First-principles data

Ir2SbP3 in P21; the study of doping limits (r²SCAN+rVV10, against HSE06's band edges); n-type pinning energy below the CBM 0.05 eV
lithium borocarbide (LiBC) in P4/mbm; r2SCAN meta-GGA; net magnetization 0.00 μ_B/atom
Hf3ReOsHg2 in Cmcm; r2SCAN meta-GGA; bulk modulus 126 GPa
AgCoSbTe3 in P21; r²SCAN+rVV10; bulk modulus 75 GPa
Mg5PtV12O36 in P-1, (100) surface; r2SCAN meta-GGA; surface energy γ 0.75 J/m^2
Sr3MgZnAs2Se2 in R3m, neutral Se-site vacancy (VSe), Se-rich limit; r²SCAN+rVV10; defect formation energy 5.18 eV
MgV2Si4O10(OH)F in P1; the spin-polarised Bethe-Salpeter equation (on G0W0's levels from HSE06); BSE energy of the first d-d exciton 1.09 eV
Y18FeMo5O36 in P-3; r²SCAN+U; shear modulus 61 GPa; Young's modulus 163 GPa
Ca2La3Si3 in P63/mcm, face: (0 0 1); r²SCAN+rVV10, with faces that a learned potential relaxed and DFT didn't; 5 nm particle formation energy from slabs optimized with a machine learning potential rather than DFT -0.436 eV/atom
ZnSn3O7 in P-1; HSE06 hybrid DFT; calculated band-gap energy 2.87 eV
TcTeS in F-43m; r²SCAN+rVV10; atomic volume 21.3 Å³/atom
(1 1 1) MgCdAs4 surface in F222; r2SCAN meta-GGA (remark: may be polar); surface energy γ 0.64 J/m^2
Cd3Sn2TeI4Br4 in P-3m1; r²SCAN+rVV10; bulk modulus 20 GPa
Sc3FeCo8 in R3m; r2SCAN meta-GGA; calculated band-gap energy 0.00 eV
Zn9GeF20 in C2/m; HSE06 hybrid DFT; calculated band-gap energy (incl. SOC) 4.55 eV; density 4.75 g/cm3; energy relative to competing phases 34 meV atom⁻¹
RbGdTiO4 in P-421m; r2SCAN meta-GGA; atomic volume 14.3 Å³/atom